Computed values

With DFT-r2SCAN, we obtain for Cu2ZnGeSe2S2 (No. 42) a Fröhlich polaron constant α of conduction electrons of 0.146, an e⁻ polaron binding energy of 4.6 meV, a conduction-band polaron mass of 0.11 m_e, a hole Fröhlich parameter αh of 0.309, a polaronic binding energy of a hole of 9.6 meV and a mean LO phonon frequency ωLO of 32 meV.
Calculations on Ag3PS4 (No. 31) with DFT-r2SCAN yield a Fröhlich polaron constant α of conduction electrons of 0.586, an e⁻ polaron binding energy of 15 meV, a conduction-band polaron mass of 0.27 m_e, a hole Fröhlich parameter αh of 1.21, a polaronic binding energy of a hole of 31 meV and a polaronic hole mass of 1.2 m_e.
Calculations on InTaO4 (I41md) with DFT-r2SCAN yield a Fröhlich polaron constant α of conduction electrons of 2.36, an e⁻ polaron binding energy of 179 meV, a conduction-band polaron mass of 1.3 m_e, a hole Fröhlich parameter αh of 3.77, a polaronic binding energy of a hole of 292 meV and a polaronic hole mass of 5.1 m_e.
Calculations on AgMg2AlTe4 (silver magnesium aluminum telluride) (No. 121) with r²SCAN+rVV10 and r²SCAN yield a Fröhlich polaron constant α of conduction electrons of 0.354, an e⁻ polaron binding energy of 12 meV, a conduction-band polaron mass of 0.19 m_e, a hole Fröhlich parameter αh of 0.706, a polaronic binding energy of a hole of 24 meV and a mean LO phonon frequency ωLO of 33 meV.
With r²SCAN+rVV10 and r²SCAN, we obtain for vacancy-ordered double perovskite Cs2PtBr6 a Fröhlich polaron constant α of conduction electrons of 2.18, an e⁻ polaron binding energy of 24 meV, a conduction-band polaron mass of 0.81 m_e, a hole Fröhlich parameter αh of 3.89, a polaronic binding energy of a hole of 44 meV and a polaronic hole mass of 4.2 m_e.
With DFT-r2SCAN, we obtain for Ba3Ge6O9N4 (P3) a Fröhlich polaron constant α of conduction electrons of 2.35, an e⁻ polaron binding energy of 106 meV, a conduction-band polaron mass of 0.63 m_e, a hole Fröhlich parameter αh of 11.8 and a mean LO phonon frequency ωLO of 44 meV.
Calculations on Bi3TaO7 (P-1) with DFT-r2SCAN yield a Fröhlich polaron constant α of conduction electrons of 3.33, an e⁻ polaron binding energy of 198 meV, a conduction-band polaron mass of 3.4 m_e, a hole Fröhlich parameter αh of 2.78, a polaronic binding energy of a hole of 164 meV and a polaronic hole mass of 2.0 m_e.
Calculations on rhombohedral LaGaO3 with DFT-r2SCAN yield a Fröhlich polaron constant α of conduction electrons of 1.87, an e⁻ polaron binding energy of 124 meV, a conduction-band polaron mass of 0.70 m_e, a hole Fröhlich parameter αh of 3.50, a polaronic binding energy of a hole of 239 meV and a mean LO phonon frequency ωLO of 65 meV.